First-principles data

According to DFT-HSE06, rhombohedral Zn2Sc3InO8 (R-3m) has a calculated lowest direct band-gap energy E_dir of 4.756 eV. At the PBEsol+U level, cubic Hf3SnO8 (P-43m) shows a calculated lowest direct band-gap energy E_dir of 4.042 eV. According to DFT-r2SCAN, monoclinic Li5AlO4 (P2/m) has a calculated lowest direct band-gap energy E_dir of 6.091 eV. At the HISS level, K3SbSe3 (R3m) (on the lattice of K3SbTe3) shows a calculated lowest direct band-gap energy E_dir of 3.347 eV.